Computed values

Task: estimate the rev-vdW-DF2 result for an antiparallel ZrSe2 bilayer undergoing an interlayer translation from the AbC AcB to the AbC BaC registry (P_⊥ = 4 GPa, sites bottom → top, anions uppercase) (remark: not checked against measurements; sensitive to the choice of valence shells).
Answer: energy per unit length of a shear soliton (FK model) 1.029 eV/nm, tensile domain wall energy (Frenkel-Kontorova model) 1.615 eV/nm and FK-model width of a tensile domain boundary 4.08 nm

Q: What does optB86b-vdW give for an antiparallel SnS2 bilayer undergoing an interlayer translation from the AbC AcB to the AbC BaC registry (-4% equibiaxial strain, bottom-up stacking notation, uppercase anions) (remark: not checked against measurements; sensitive to the choice of valence shells)?
A: The energy per unit length of a shear soliton (FK model) is 0.730 eV/nm, the tensile domain wall energy (Frenkel-Kontorova model) is 1.226 eV/nm and the FK-model width of a tensile domain boundary is 6.91 nm.

Q: What does rev-vdW-DF2 give for an antiparallel bilayer of PtS2 sliding from AbC AcB to AbC BaC stacking (under a vertical pressure of 2 GPa, sites lettered from the bottom, anions in capitals) (remark: not checked against measurements; sensitive to the choice of valence shells)?
A: The energy per unit length of a shear soliton (FK model) is 1.191 eV/nm, the tensile domain wall energy (Frenkel-Kontorova model) is 1.979 eV/nm and the FK-model width of a tensile domain boundary is 3.79 nm.

Task: estimate the r2SCAN+rVV10 result for an R-type WS2 homobilayer switching from AbA BcB to AbA CaC stacking by interlayer sliding (P_⊥ = 2 GPa, sites bottom → top, anions uppercase) (remark: not checked against measurements).
Answer: energy per unit length of a shear soliton (FK model) 1.271 eV/nm, tensile domain wall energy (Frenkel-Kontorova model) 2.038 eV/nm and FK-model width of a tensile domain boundary 5.44 nm

Q: What does r2SCAN+rVV10 give for an R-type WSe2 homobilayer switching from AbA BcB to AbA CaC stacking by interlayer sliding (P_⊥ = 1 GPa, sites bottom → top, anions uppercase) (remark: not checked against measurements)?
A: The energy per unit length of a shear soliton (FK model) is 1.074 eV/nm, the tensile domain wall energy (Frenkel-Kontorova model) is 1.693 eV/nm and the FK-model width of a tensile domain boundary is 5.90 nm.

Task: estimate the r2SCAN+rVV10 result for a bilayer of MoSSe (S-Mo-Se from the bottom) on MoSSe (Se-Mo-S from the bottom) sliding from AbA BcB to AbA CaC stacking (site order: bottom to top, uppercase = anion) (remark: not checked against measurements).
Answer: energy per unit length of a shear soliton (FK model) 0.924 eV/nm, tensile domain wall energy (Frenkel-Kontorova model) 1.496 eV/nm and FK-model width of a tensile domain boundary 6.42 nm

Q: What does optB86b-vdW give for bilayer α-In2Se3 with oppositely polarized layers (tetrahedral sides outward) sliding from AbBcA BaCcB into AbBcA CbAaC registry (+2% equibiaxial strain, bottom-up stacking notation, uppercase anions) (remark: not checked against measurements; sensitive to the choice of valence shells)?
A: The energy per unit length of a shear soliton (FK model) is 0.702 eV/nm, the tensile domain wall energy (Frenkel-Kontorova model) is 1.258 eV/nm and the FK-model width of a tensile domain boundary is 5.25 nm.

Q: What does rev-vdW-DF2 give for a bilayer of α-In2Se3-type Ga2S3 (fourfold side up) on α-In2Se3-type Ga2S3 (fourfold side down) sliding from AbBcA BaCcB to AbBcA CbAaC stacking (site order: bottom to top, uppercase = anion) (remark: not checked against measurements; sensitive to the choice of valence shells)?
A: The energy per unit length of a shear soliton (FK model) is 0.690 eV/nm, the tensile domain wall energy (Frenkel-Kontorova model) is 1.267 eV/nm and the FK-model width of a tensile domain boundary is 7.07 nm.